{"compound": "triclinic SrCuC", "space_group": "P1̄", "method": "DFT (r2SCAN)", "remark": "the magnetic order is undecided", "total magnetic moment per atom [μB per atom]": 0.02}
{"compound": "Cu5MoO4", "space_group": "P4/mmm", "method": "DFT (r2SCAN)", "total magnetic moment per atom [μB per atom]": 0.00}
{"compound": "monoclinic KBa₂RuNb₂O₉", "space_group": "P2/m", "method": "DFT (r2SCAN)", "total magnetic moment per atom [μB per atom]": 0.00}
{"compound": "monoclinic Pd₂InSi", "space_group": "P2₁/m", "method": "DFT (r2SCAN)", "total magnetic moment per atom [μB per atom]": 0.00}
{"compound": "orthorhombic MgB", "space_group": "Cmcm", "method": "DFT (r2SCAN)", "total magnetic moment per atom [μB per atom]": 0.00}
{"compound": "cubic magnesium scandium sulfide", "space_group": "Fd3̄m", "method": "DFT (r2SCAN)", "total magnetic moment per atom [μB per atom]": 0.00}
{"compound": "monoclinic Ga₅C", "space_group": "C2", "method": "DFT (r2SCAN)", "total magnetic moment per atom [μB per atom]": 0.00}
{"compound": "MgNi2Al", "space_group": "Fm-3m", "method": "DFT (PBEsol)", "total magnetic moment per atom [μB per atom]": 0.00}